Simulation summary

## BaSe2 (No. 15)
HSE06 results
computed energy gap: 1.62 eV

## RhTa9O24 (P1)
G0W0 with the Bethe-Salpeter equation (from r²SCAN) results
lowest zero-momentum exciton energy E_X (G0W0/BSE): 1.95 eV
binding energy of the lowest-lying singlet exciton with one-shot GW energies: 1.28 eV

## YMgSeS (Cmcm)
r2SCAN results
formation energy per atom: -1.72 eV/atom

## K4SnO4 (No. 2)
G0W0@r²SCAN results
min. E_g^dir (G0W0, r2SCAN start): 5.10 eV
difference between the direct and fundamental band gaps (G0W0 from r2SCAN): 0.08 eV